Computed values

| formula | space group | case | measured | method | remark | theoretical VBM–CBM gap [eV] |
|---|---|---|---|---|---|---|
| Pt3Zn2 | - | thin (0001)-oriented layer, film thickness ~11 Å, {111}-oriented with respect to the parent cubic axes, Ni in place of the outermost Pt | - | PBEsol+DMFT | - | 0.00 |
| Pd2AuZn | P4/mmm | - | - | LDA | - | 0.00 |
| Ta2NbAsP2 | - | (010) film, about 15 Å thick ({10-10} on the underlying hexagonal axes) | - | r²SCAN | - | 0.00 |
| FeNb2O6 | C2/m, no. 12 | - | FeNb2O6 (columbite, Pbcn): band gap = 2.08 eV (Fe2+ to Nb5+ charge transfer) | PBEsol+DMFT | - | 1.76 |
| Bi2SbTe | R-3m, no. 166 | (10-10) surface plane, 8.0 Å thick layer | - | HSEsol | - | 0.00 |
| CsAlCl4 | Pnma, no. 62 | (100) surface plane, 11.6 Å thick layer | - | HSE06 | - | 6.71 |
| Ti2Ga | Cmcm, no. 63 | (001) surface plane, 11.3 Å thick layer | - | r²SCAN+SOC | - | 0.00 |
| Ca4Pd2N | I4/mmm, no. 139 | (100) surface plane, 4.7 Å thick layer | - | HSE03 | - | 0.00 |
| Mn2CoZn | P4mm, no. 99 | (110) surface plane, 4.0 Å thick layer | - | v2-sregTM | - | 0.00 |
| Sr2MgAg | P4/mmm | (110) surface, 5.5 Å film | - | r²SCAN | - | 0.00 |
| La2NiAl4Ge2 | I4/mmm, no. 139 | (100) surface plane, 4.2 Å thick layer | - | r²SCAN | - | 0.00 |
| Ba2MgF6 | - | thin (100)-oriented layer, ~8 Å thick, indexed on the ordered crystal's axes, outermost F replaced by Cl | - | HSE06 | - | 6.39 |
| NbNi2Al5 | I4/mmm, no. 139 | (100) surface plane, 3.9 Å thick layer | - | HISS | - | 0.00 |
| MgHf2Ir3 | P4/mmm, no. 123 | (101) surface plane, 9.0 Å thick layer | - | HSEsol | - | 0.00 |
| ordered Sr0.5Ca0.5Ag | - | thin (110)-oriented layer, thickness ≈ 11 Å, Mg substituted for the outermost Ca | - | HSE06 | - | 0.00 |
| β-GaN | - | - | band gap = 3.3 eV (zincblende, 0 K, direct) | PBEsol | - | 1.73 |
| Mg2PtAl | P63/mmc, no. 194 | (0001) surface plane, 12.9 Å thick layer | - | HSE06 | - | 0.00 |
| W3Mo2Ni | Amm2, no. 38 | (010) surface plane, 9.7 Å thick layer | - | HISS | - | 0.00 |
| Sr2CdAs2 | Cmc21, no. 36 | - | - | HSE06 | - | 1.19 |
| WRh3 | Pmmn | (100) surface, 10.8 Å film | - | HSE06 | - | 0.00 |
| ZrCrB | P4/nmm, no. 129 | (001) surface plane, 13.4 Å thick layer | - | LDA | - | 0.00 |
| Ca5Ag4Zn | - | thin (101)-oriented layer, film thickness ~7 Å, {510}-oriented with respect to the parent cubic axes, Li in place of the outermost Ag | - | HISS+SOC | - | 0.00 |
| InBiO2 | R-3m | - | - | r²SCAN | - | 0.00 |
| Zr2Ge | P-62m, no. 189 | (10-10) surface plane, 19.2 Å thick layer | - | SOGGA | - | 0.00 |
| Hf2ZrTiN2 | Amm2, no. 38 | (010) surface plane, 3.7 Å thick layer | - | HSE06 | - | 0.00 |
| CrTiHfN3 | P3m1, no. 156 | (11-20) surface plane, 4.6 Å thick layer | - | HSE06 | not the ground state | 0.00 |
| W2Al5 | P4/mbm, no. 127 | (100) surface plane, 18.2 Å thick layer | - | HISS | - | 0.00 |
| rock-salt GaP | - | (001) surface plane, 10.2 Å thick layer | GaP (F-43m): band gap = 2.3 eV (p-type) | PBEsol+D3(BJ) | - | 0.00 |
| Pt5NiCu4 | P4/mmm, no. 123 | - | - | HSE12 | - | 0.00 |
| NbW2AlN4 | P3m1, no. 156 | (11-20) surface plane, 7.5 Å thick layer | - | r²SCAN+SOC | - | 0.00 |
| TiSn4Se10 | C2/m, no. 12 | 2D slab, 2 layers thick | - | HSE06+D3 | - | 0.82 |
| Sc2NbB6 | P6/mmm, no. 191 | - | - | HSE06 | - | 0.00 |